1. (0001)-oriented β-Si3N4 capped with F and NH at respective areal densities of 6.0 and 6.0 per nm², etch step (*N)2(*NH)SiF + HF(g) + H2O(g) → (*N)(*NH)SiF2 + *NH + H2O(g) (HF breaking the Si-N back bond (to *N), with H2O as the proton's relay), A_cell = 1.50 nm²: transition-state theory on HSE06-D3(BJ)//r2SCAN+rVV10 with a ωB97M-V cluster correction (remark: r2SCAN+rVV10 missed its lab check on barriers) log10 of the rate constant in s⁻¹ for reaction from the adsorbed state at 25 °C -12.0, log10 of the rate constant in s⁻¹ for reaction from the adsorbed state at 250 °C -2.5, log10 of the rate constant in s⁻¹ for reaction from the adsorbed state at 600 °C 2.5
2. α-cristobalite SiO2(101) with 2.4 OSi(CH3)3 nm⁻² and 2.4 OH nm⁻², reaction O-H* + InMe3 → O-InMe2* + CH4 (first ligand exchange), A_cell = 1.63 nm²: transition-state theory on HSE06-D3(BJ)//r2SCAN+rVV10 with a CCSD(T) cluster correction (remark: r2SCAN+rVV10 missed its lab check on barriers) log10 of the rate constant (s⁻¹) for reaction from the adsorbed state at 300 °C 5.3, log10 of the rate constant (s⁻¹) for reaction from the adsorbed state at 400 °C 6.3